{"compound": "gaseous Se(OH)2⁺", "system": "doublet, cation of: dihydroxoselenium", "method": "ωB97X-D3(BJ)", "shortest Se-O distance (center to ligand) [Å]": 1.695, "longest Se-O distance (center to ligand) [Å]": 1.715, "O-Se-O angle [degrees]": 97}
{"compound": "gaseous SeO2Br2⁺", "system": "doublet, cation of: dibromodioxoselenium", "method": "ωB97X-D3(BJ)", "remark": "the ion is at best metastable", "shortest Se-O distance (center to ligand) [Å]": 1.569, "longest Se-O distance (center to ligand) [Å]": 1.715, "shortest Se-Br distance (center to ligand) [Å]": 2.229, "longest Se-Br distance (center to ligand) [Å]": 2.243, "Br-Se-Br angle [degrees]": 109, "smallest Br-Se-O angle [degrees]": 89}
{"compound": "gaseous SeO2⁺", "system": "doublet, cation of: selenium dioxide", "method": "ωB97X-D3(BJ)", "shortest Se-O distance (center to ligand) [Å]": 1.563, "longest Se-O distance (center to ligand) [Å]": 1.716, "O-Se-O angle [degrees]": 105}